First-principles data

## rutile TiO2 [P42/mnm], Se substituting for Ti, 1 in 8
DFT-HSE06 results
calculated widest gap near the Fermi level: 3.044 eV
calculated gap between filled and empty levels: 3.044 eV
expt.: undoped TiO2 (rutile, P42/mnm): band gap 3.0 eV (direct)

## monoclinic Bi2SO6 [C2/c], H_O (site 1 of 3), dopant: H, 8.33%
DFT-HSE06 results
calculated widest gap near the Fermi level: 3.184 eV
calculated gap between filled and empty levels: 0.000 eV